{"compound": "TaPt6Ga", "space_group": "P4/mmm", "method": "r2SCAN meta-GGA", "elastic shear modulus [GPa]": 92.9, "elastic modulus (E) [GPa]": 248, "Poisson's ratio (μ)": 0.34, "volumetric mass density [g/cc]": 19.2, "bulk modulus under hydrostatic loading [GPa]": 253, "Ranganathan–Ostoja-Starzewski anisotropy index": 0.20}
{"compound": "GaNi2Hf2Sb", "space_group": "I-42d, tetragonal", "method": "r2SCAN meta-GGA", "elastic shear modulus [GPa]": 86.7, "elastic modulus (E) [GPa]": 216, "Poisson's ratio (μ)": 0.25, "volumetric mass density [g/cc]": 10.4, "bulk modulus under hydrostatic loading [GPa]": 143, "Ranganathan–Ostoja-Starzewski anisotropy index": 0.00}
{"compound": "HfP2O6F2", "space_group": "P-3m1", "method": "r²SCAN+rVV10", "elastic shear modulus [GPa]": 33.9, "elastic modulus (E) [GPa]": 78.7, "Poisson's ratio (μ)": 0.16, "volumetric mass density [g/cc]": 4.26, "bulk modulus under hydrostatic loading [GPa]": 17.2, "Ranganathan–Ostoja-Starzewski anisotropy index": 7.3}
{"compound": "PtTh", "space_group": "Cmcm, orthorhombic", "method": "r2SCAN meta-GGA", "elastic shear modulus [GPa]": 27.1, "elastic modulus (E) [GPa]": 76.1, "Poisson's ratio (μ)": 0.40, "volumetric mass density [g/cc]": 14.4, "bulk modulus under hydrostatic loading [GPa]": 129, "Ranganathan–Ostoja-Starzewski anisotropy index": 1.5}
{"compound": "NaSr3Be3(BO3)3F4", "space_group": "R3m", "method": "r2SCAN meta-GGA", "elastic shear modulus [GPa]": 31.8, "elastic modulus (E) [GPa]": 84.5, "Poisson's ratio (μ)": 0.33, "volumetric mass density [g/cc]": 3.52, "bulk modulus under hydrostatic loading [GPa]": 82.5, "Ranganathan–Ostoja-Starzewski anisotropy index": 0.95}
{"compound": "SrGaAl3", "space_group": "I4mm", "method": "r2SCAN meta-GGA", "elastic shear modulus [GPa]": 37.7, "elastic modulus (E) [GPa]": 93.3, "Poisson's ratio (μ)": 0.24, "volumetric mass density [g/cc]": 3.68, "bulk modulus under hydrostatic loading [GPa]": 58.8, "Ranganathan–Ostoja-Starzewski anisotropy index": 0.06}
{"compound": "Al2Nb3C", "space_group": "P4132, cubic", "method": "r2SCAN meta-GGA", "elastic shear modulus [GPa]": 124, "elastic modulus (E) [GPa]": 307, "Poisson's ratio (μ)": 0.24, "volumetric mass density [g/cc]": 6.41, "bulk modulus under hydrostatic loading [GPa]": 199, "Ranganathan–Ostoja-Starzewski anisotropy index": 0.05}
{"compound": "Ca8Fe5W3O24", "space_group": "P-1", "method": "r²SCAN+U", "elastic shear modulus [GPa]": 84.3, "elastic modulus (E) [GPa]": 216, "Poisson's ratio (μ)": 0.28, "volumetric mass density [g/cc]": 5.53, "bulk modulus under hydrostatic loading [GPa]": 164, "Ranganathan–Ostoja-Starzewski anisotropy index": 0.08}
{"compound": "V2MnTeO7", "space_group": "P-1, triclinic", "method": "r²SCAN+U", "elastic shear modulus [GPa]": 35.2, "elastic modulus (E) [GPa]": 89.9, "Poisson's ratio (μ)": 0.28, "volumetric mass density [g/cc]": 4.56, "bulk modulus under hydrostatic loading [GPa]": 62.0, "Ranganathan–Ostoja-Starzewski anisotropy index": 1.3}
{"compound": "pentamagnesium digallide", "space_group": "Ibam, orthorhombic", "method": "r2SCAN meta-GGA", "elastic shear modulus [GPa]": 28.0, "elastic modulus (E) [GPa]": 70.8, "Poisson's ratio (μ)": 0.26, "volumetric mass density [g/cc]": 3.07, "bulk modulus under hydrostatic loading [GPa]": 49.7, "Ranganathan–Ostoja-Starzewski anisotropy index": 0.24}
{"compound": "Ru3FeO6", "space_group": "Cmmm, orthorhombic", "method": "r²SCAN+U", "elastic shear modulus [GPa]": 67.5, "elastic modulus (E) [GPa]": 183, "Poisson's ratio (μ)": 0.35, "volumetric mass density [g/cc]": 6.83, "bulk modulus under hydrostatic loading [GPa]": 198, "Ranganathan–Ostoja-Starzewski anisotropy index": 0.83}
{"compound": "rock-salt LaS", "space_group": "Fm-3m", "method": "r²SCAN+rVV10", "elastic shear modulus [GPa]": 42.3, "elastic modulus (E) [GPa]": 109, "Poisson's ratio (μ)": 0.29, "volumetric mass density [g/cc]": 5.63, "bulk modulus under hydrostatic loading [GPa]": 87.8, "Ranganathan–Ostoja-Starzewski anisotropy index": 2.7, "experiment": "density = 5.75 g/cm³ (cubic), bulk modulus = 89 GPa"}
{"compound": "dibarium ferrite", "space_group": "P4/mmm, tetragonal", "method": "r²SCAN+U", "elastic shear modulus [GPa]": 58.9, "elastic modulus (E) [GPa]": 153, "Poisson's ratio (μ)": 0.30, "volumetric mass density [g/cc]": 6.00, "bulk modulus under hydrostatic loading [GPa]": 125, "Ranganathan–Ostoja-Starzewski anisotropy index": 1.8}
{"compound": "Mg4Pd5Ga", "space_group": "P4/mmm", "method": "r2SCAN meta-GGA", "elastic shear modulus [GPa]": 30.7, "elastic modulus (E) [GPa]": 84.3, "Poisson's ratio (μ)": 0.37, "volumetric mass density [g/cc]": 7.51, "bulk modulus under hydrostatic loading [GPa]": 112, "Ranganathan–Ostoja-Starzewski anisotropy index": 6.3}
{"compound": "Al3PdCa2", "space_group": "P63/mmc, hexagonal", "method": "r2SCAN meta-GGA", "elastic shear modulus [GPa]": 52.0, "elastic modulus (E) [GPa]": 126, "Poisson's ratio (μ)": 0.21, "volumetric mass density [g/cc]": 3.69, "bulk modulus under hydrostatic loading [GPa]": 73.0, "Ranganathan–Ostoja-Starzewski anisotropy index": 0.01}
{"compound": "Ga3Sc4", "space_group": "R-3, rhombohedral", "method": "r2SCAN meta-GGA", "elastic shear modulus [GPa]": 40.1, "elastic modulus (E) [GPa]": 103, "Poisson's ratio (μ)": 0.28, "volumetric mass density [g/cc]": 4.74, "bulk modulus under hydrostatic loading [GPa]": 79.2, "Ranganathan–Ostoja-Starzewski anisotropy index": 1.4}
{"compound": "ordered Mg0.75Zn0.25", "space_group": "Cmcm, orthorhombic", "method": "r2SCAN meta-GGA", "elastic shear modulus [GPa]": 27.4, "elastic modulus (E) [GPa]": 68.9, "Poisson's ratio (μ)": 0.26, "volumetric mass density [g/cc]": 2.88, "bulk modulus under hydrostatic loading [GPa]": 46.7, "Ranganathan–Ostoja-Starzewski anisotropy index": 0.22, "experiment": "Mg0.75Zn0.25 (amorphous): density = 2.65 g/cm³ (metallic glass)"}
{"compound": "PtNi2F8", "space_group": "C2/m, monoclinic", "method": "r²SCAN+U", "elastic shear modulus [GPa]": 32.1, "elastic modulus (E) [GPa]": 85.4, "Poisson's ratio (μ)": 0.33, "volumetric mass density [g/cc]": 5.95, "bulk modulus under hydrostatic loading [GPa]": 84.8, "Ranganathan–Ostoja-Starzewski anisotropy index": 1.4}
{"compound": "C12H8CdN8S2", "space_group": "P-1, triclinic", "method": "r²SCAN+rVV10", "elastic shear modulus [GPa]": 9.5, "elastic modulus (E) [GPa]": 24.0, "Poisson's ratio (μ)": 0.27, "volumetric mass density [g/cc]": 2.05, "bulk modulus under hydrostatic loading [GPa]": 13.9, "Ranganathan–Ostoja-Starzewski anisotropy index": 5.4}
{"compound": "WMg2AgO6", "space_group": "P21/c, monoclinic", "method": "r2SCAN meta-GGA", "elastic shear modulus [GPa]": 68.5, "elastic modulus (E) [GPa]": 176, "Poisson's ratio (μ)": 0.29, "volumetric mass density [g/cc]": 6.41, "bulk modulus under hydrostatic loading [GPa]": 131, "Ranganathan–Ostoja-Starzewski anisotropy index": 0.29}
{"compound": "tungsten trioxide", "space_group": "P63cm, hexagonal", "method": "r2SCAN meta-GGA", "elastic shear modulus [GPa]": 56.6, "elastic modulus (E) [GPa]": 147, "Poisson's ratio (μ)": 0.30, "volumetric mass density [g/cc]": 6.37, "bulk modulus under hydrostatic loading [GPa]": 123, "Ranganathan–Ostoja-Starzewski anisotropy index": 0.08, "experiment": "WO3 (P21/c): density = 7.16 g/cm³ (crystalline, approximate), bulk modulus = 27 GPa"}
{"compound": "MnBa2S4", "space_group": "I4/mmm, tetragonal", "method": "r²SCAN+rVV10", "elastic shear modulus [GPa]": 24.9, "elastic modulus (E) [GPa]": 64.9, "Poisson's ratio (μ)": 0.30, "volumetric mass density [g/cc]": 4.42, "bulk modulus under hydrostatic loading [GPa]": 55.1, "Ranganathan–Ostoja-Starzewski anisotropy index": 0.31}
{"compound": "MgBeS2", "space_group": "P-4m2", "method": "r2SCAN meta-GGA", "elastic shear modulus [GPa]": 34.2, "elastic modulus (E) [GPa]": 89.2, "Poisson's ratio (μ)": 0.30, "volumetric mass density [g/cc]": 2.21, "bulk modulus under hydrostatic loading [GPa]": 75.1, "Ranganathan–Ostoja-Starzewski anisotropy index": 0.59}
{"compound": "Ni20Mg3P6", "space_group": "Fm-3m, cubic", "method": "r2SCAN meta-GGA", "elastic shear modulus [GPa]": 72.7, "elastic modulus (E) [GPa]": 193, "Poisson's ratio (μ)": 0.33, "volumetric mass density [g/cc]": 7.15, "bulk modulus under hydrostatic loading [GPa]": 189, "Ranganathan–Ostoja-Starzewski anisotropy index": 0.03}